Calculated properties

With PBEsol on HSE06 geometries, we obtain for C on O's site next to Ti on Hf's site in HfO2 in Pca21 (charge -1, spin 1/2, on the O site with 3 Hf at a mean 2.10 Å, about C1 symmetry, nucleus: Ti with 1 C at 1.89 Å and 6 O at 2.07 to 2.38 Å, part of the defect, 1.89 Å from the atom with the most spin) (remark: transition-metal guests' couplings missed their lab check; this charge is never the stable one; much of the isotropic part may be the PAW potential's error; the electron may be partly the host's own; the orbital term is left out, and may be large) an isotropic ⁴⁷Ti hyperfine coupling a of 2.57 MHz. With r2SCAN, we obtain for Al on Ga's site with added H near the interface of amorphous SiO2 on β-Ga2O3(-201) (2.5 Å inside β-phase Ga2O3 from interface #1) (remark: one site in one model; includes a wider rearrangement of the stack; its depth differs with its charge; not checked against measurements) a binding energy (positive if bound) relative to a free H atom (charge +2 before and after) of 3.98 eV. With r2SCAN on HSE06 geometries, we obtain for a pair made of substitutional Ca on the Al site and substitutional Sc on the Al site in wurtzite AlN (charge 0, spin 1/2, about C1 symmetry, nucleus: Al with 4 N at 1.85 to 1.93 Å, 1.93 Å from the atom with the most spin) (remark: the isotropic part lacks core polarization) an isotropic ²⁷Al hyperfine coupling a of -20.2 MHz and an axial ²⁷Al hyperfine coupling b (A∥ = a + 2b) of 0.71 MHz. With PBEsol on HSE06 geometries, we obtain for Be on a lattice site in cubic diamond (C) (charge -1, spin 1/2, about C3v symmetry, nucleus: C with 4 C at 1.53 to 1.55 Å, 2.41 Å from the atom with the most spin, mean of 3 alike) an isotropic ¹³C hyperfine coupling a of 18.8 MHz, an axial ¹³C hyperfine coupling b (A∥ = a + 2b) of 4.66 MHz and a net spin on the atom (in its Voronoi cell) of 0.034 electrons.